First-principles data

r²SCAN+rVV10 gives the reaction N-H* + Cu(dmap)2 → N-Cu(dmap)* + Hdmap (first ligand exchange; dmap = 1-dimethylamino-2-propoxo) on β-Si₃N₄(0001), surface coverage 6.0 NH₂ nm⁻² and 6.0 NH nm⁻² (lateral cell area of 1.50 nm²) a Bader charge of reacting H (TS) of 0.57 e, a Bader charge of reacting Cu (TS) of 1.06 e and a Bader charge of reacting O (TS) of -1.16 e. r²SCAN+rVV10 predicts that the etch step *OH + *OH → *O + H2O(g) (H2O forming from OH and a neighbouring OH; once the site has reacted with 2 HBr) on pristine (111) facet of bixbyite-phase In₂O₃ (1.78 nm² slab model) (remark: charges from the smooth valence density) has a QTAIM charge of the reacting H atom in the transition state of 0.66 e. r²SCAN+rVV10 gives the reaction O-H* + AlMe3 → O-AlMe2* + CH4 (first ligand exchange) on amorphous Al₂O₃ with 7.2 OH groups per square nanometer (lateral cell area of 1.11 nm²) (remark: one patch of a glass that a learned potential made) a Bader charge of reacting H (TS) of 0.46 e, a Bader charge of reacting Al (TS) of 2.44 e and a Bader charge of reacting C (TS) of -0.64 e.